Q: What does BEEF-vdW give for trigonal SnPbSi2Te6 (P312)?
A: The cell volume per atom is 36.1 A^3/atom.

Q: What does DFT-PBEsol give for tetragonal NbCu2 (I4/mmm)?
A: The lowest optical phonon frequency at Γ (imaginary shown as negative) is 157.7 cm^-1, the ρab (phonon-limited, 300 K) is 14.02 μΩ·cm, the phonon-induced electrical resistivity in the c direction at 300 K is 20.22 μΩ·cm, the electron-phonon coupling constant λ is 0.789 and the electron mean free path λ (300 K) is 4.375 nm.

Task: estimate the hybrid DFT (HSE06) result for tetragonal Ag2Cu (P4/nmm).
Answer: cell volume per atom 15.8 A^3/atom

Task: estimate the PET-OMAD-S (machine-learned potential) result for monoclinic AuSbO4 (C2/c) (remark: without LO-TO splitting).
Answer: highest-frequency Γ mode without LO–TO splitting 673 cm^-1

Q: What does TM give for orthorhombic Ag2SO2 (Fdd2)?
A: The near-Fermi-level density of states (DOS, window half-width ≈ 0.4 eV) is 0.422 states/eV per atom.

Task: estimate the PET-MAD-S 1.6 (machine-learned potential) result for CdAl4As4S (R3m).
Answer: lowest optical phonon frequency at Γ (imaginary shown as negative) 41.03 cm^-1, lattice thermal conductivity (κxx + κyy + κzz)/3 at 300 K 20.16 W m-1 K-1, κL perpendicular to c at 300 K 26.13 W m-1 K-1 and Tr(κL)/3 at 300 K with zero isotopic mass variance 20.46 W m-1 K-1

Q: What does PBEsol+D3 give for hexagonal Zn4InGaO7 (P63/mmc) ((11-20) biaxial strain, ε = -1.2%)?
A: The calculated direct gap Eg,dir is 1.154 eV.

Task: estimate the DFT (r2SCAN) result for rhombohedral Ta2WAl3 (R-3m) (at the lattice parameters of Hf2WAl3).
Answer: average nearest-neighbor distance 2.783 angstrom and mean bond length between the Ta site and its 16 nearest neighbours 3.135 angstrom

Task: estimate the HISS result for orthorhombic CoNi3Cu2Sn2 (Fmmm) (at a pressure of 1.5 GPa).
Answer: near-Fermi-level density of states (DOS, window half-width ≈ 0.2 eV) 0.214 states/eV per atom

Q: What does M06-SX give for orthorhombic Al2S2Se (Imm2)?
A: The calculated band gap Eg is 2.38 eV.

Task: estimate the DFT (r2SCAN) result for tetragonal Ag2RbPS4 (I-42m).
Answer: ΔHf -0.61 eV atom⁻¹

Task: estimate the hybrid DFT (HSE06) result for Mg3Hf2TiZr3Pd3 (Cmm2).
Answer: ΔHf -0.45 eV atom⁻¹

Task: estimate the DFT-PBEsol result for MgTe (R3m) (remark: doubtful: two programs disagree under PBEsol; without LO-TO splitting).
Answer: highest-frequency Γ mode without LO–TO splitting 270 cm^-1

Q: What does DFT-PBEsol give for cubic NaBaBi (F-43m) (remark: doubtful)?
A: The directionally averaged hole effective mass (harmonic mean) is 0.899 m₀.

Q: What does CHGNet 0.3.0 (machine-learned potential) give for monoclinic IrN2 (P21/c) (+2.4% (010) biaxial strain, out-of-plane dimension fixed) (remark: doubtful)?
A: The lowest optical phonon frequency at Γ (imaginary shown as negative) is 67.95 cm^-1.

Task: estimate the LC-ωPBE+SOC result for PbTe (P63/mmc) (-2.4% biaxial strain in the (11-20) plane).
Answer: calculated direct gap Eg,dir 2.968 eV, strain energy per atom 8.825 meV/atom and average in-plane stress (tensile positive) -1.696 GPa
Measurements on unstrained PbTe (rocksalt, Fm-3m) find a smallest direct gap of 0.32 eV (300 K).